Crystal	Space group	System	Theory	Remark	Result	measured
Ca2CoTeO6	P21/c	-	r²SCAN+U	-	bulk elastic modulus 147 GPa	-
As4 Cd2 Hg1 Zn1	P21	-	hybrid DFT (HSE06)	-	cell volume per atom 23.1 Å³ per atom	-
La1 Pt1 Rh3 Sb1 Te3 Y3	Amm2	-	DFT (r2SCAN)	-	modulus of rigidity 43 GPa; Young's modulus (Y) 113 GPa	-
Mo2 Ru1	I4/mmm	-	DFT (r2SCAN)	-	modulus of rigidity 82 GPa; Young's modulus (Y) 224 GPa	-
Hf4 N5 Ta1	I4/m	-	DFT (r2SCAN)	-	modulus of rigidity 159 GPa; Young's modulus (Y) 405 GPa	-
ZnSb2O6	P-31m	-	DFT (r2SCAN)	-	bulk elastic modulus 143 GPa	-
double perovskite Ba2ScTaO6	Fm-3m	(211) surface	DFT (r2SCAN)	-	surface energy σ 1.46 J/m2	-
cobalt monoselenide	F-43m	-	hybrid DFT (HSE06)	-	calculated electronic band gap 2.38 eV	-
PON	I41/a	-	DFT (r2SCAN)	-	density 2.13 g/cm3; decomposition energy (negative if stable) 12 meV/atom; E_coh per atom 4.94 eV atom⁻¹	-
Ce1 Hf2 O6	C2/m	temperature: 300	Boltzmann equation in PET-OMat, on a structure that the potential relaxed and DFT didn't	-	fractional contribution of the wave-like channel to κ_ph at T = 300 K from the BTE using a machine-learning potential (MLP) 7.15 %; relative contribution of four-phonon processes to the scattering of heat-carrying modes at 300 K, from the Boltzmann transport equation with a machine-learned potential 7.0 %; mean free path above which phonons carry half of the heat at 300 K (Boltzmann transport, machine-learned potential) 23.6 nm; BTE-calculated a-axis lattice thermal conductivity κ_L at T = 300 K using a machine learning potential (MLP) 4.61 W m⁻¹ K⁻¹; κ_ph,b (300 K, MLIP + BTE) 6.58 W m⁻¹ K⁻¹; κ_L along c at 300 K (MLIP-BTE) 4.75 W m⁻¹ K⁻¹	-
O6 Te1 Y2	P321	wavelength: 193, thickness: 1000, diameter: 30, bias: 2, gap: HSE06, bands: semilocal	AMSET (on r²SCAN's bands)	-	μ_e in the photodiode 19.4 cm2/V·s; μ_h (photodiode) 2.2 cm2/V·s	-
Al1 Fe1 N2	P-4m2	temperature: 300	Boltzmann equation in r²SCAN	without scattering by spins	BTE-calculated mean phonon thermal conductivity κ_ph at 300 K using the r²SCAN functional 136.59 W m⁻¹ K⁻¹; minimum over directions of the lattice thermal conductivity κ_l at 300 K from r2SCAN Boltzmann transport 131.96 W m⁻¹ K⁻¹; lattice thermal conductivity anisotropy ratio κ_max/κ_min at 300 K (BTE, r2SCAN) 1.05	-
Cs2 Ge2 Hf1 O6	R-3m	-	hybrid DFT (HSE06)	-	calculated electronic band gap 4.97 eV	-
Bi1 O6 Pb1 Y1 Zr1	P1	-	HSE06 with spin-orbit coupling	-	direct–fundamental bandgap difference ΔE_g in HSE06 with SOC 0.13 eV; HSE06 VBM valley splitting 23 meV; HSE06 Rashba fraction of the CBM spin texture 85 %	-
orthorhombic calcium zirconium trioxide	-	-	r²SCAN, quasi-harmonic to first order	-	r²SCAN orientation-averaged coefficient of linear thermal expansion at 300 K 8.4 ppm/°C; linear thermal expansivity α averaged from 300 K to 1000 K using the r2SCAN meta-GGA 9.6 ppm/°C; thermodynamic Gruneisen parameter γ_th at T = 300 K from the r2SCAN meta-GGA 1.56; constant-volume thermal pressure coefficient at 300 K from the r2SCAN functional 4.02 MPa/K; r2SCAN lattice thermal expansion coefficient (1/a)(da/dT) at 300 K 12.6 ppm/°C; axial thermal expansivity along b at T = 300 K from r²SCAN 2.1 ppm/°C	linear thermal expansion coefficient 10.5 10⁻⁶/K (mean)
Ba2 In1 S6 U1	P21/c	-	derived from Berry phases for the Born charges (r²SCAN)	-	mean Born effective charge Z* of indium 3.47 e	-
Cs3 Sb8 Ta1(31-1) surface	C2	-	r²SCAN+rVV10	-	surface energy σ 0.20 J/m2	-
ErGa6	P4/nbm	-	linear response in r²SCAN	-	λ_ep 0.53	-
Zn2AsN3	Cmc21	carriers: electrons	a thermal average over PBEsol's bands (fitted to HSE06's)	-	conduction-band conductivity mass m*_σ based on HSE06 band energies 0.235 m₀	-
Na2 Se4 Si1 Zn1	I-42m	window: 150 450	hybrid DFT (HSE06)	-	HSE06 phonon frequency ω of the strongest Raman-active mode with 150 < ω < 450 cm⁻¹ 223 cm⁻¹; HSE06-calculated scattering efficiency S of the strongest Raman band in the 150–450 cm⁻¹ region 1321.5 10⁻⁹ per cm and steradian; total Raman scattering efficiency in the 150–450 cm⁻¹ range (HSE06, LO modes excluded) 2174.0 10⁻⁹ per cm and steradian; integrated intensity of the strongest Raman peak between 150 and 450 cm⁻¹ relative to the whole spectrum (HSE06) 51 %; highest Γ-point phonon frequency without LO–TO splitting (HSE06) 427 cm⁻¹	-
potassium orthostannate	P-1	-	GW (G0W0 from r²SCAN)	-	calculated electronic band gap 5.02 eV	-
Ga1 Sn2 Ta5	I4/mcm	-	Meep, on r²SCAN	-	dense-line contrast of the mask 98.0 %; two-pitch best-focus delta of the mask 5.6 nm	-
O4 Pt1 Zn2	P2/c	-	hybrid DFT (HSE06)	-	calculated minimum vertical gap between the valence and conduction bands 3.02 eV; calculated energy gap including spin-orbit interaction 3.03 eV	-
F6 N1 O1 Sb1	P-1	-	the Bethe-Salpeter equation for an X-ray absorption spectrum (on r²SCAN's bands)	-	Bethe–Salpeter O 1s photoabsorption cross section at the lowest-energy peak 9.95 Mb	-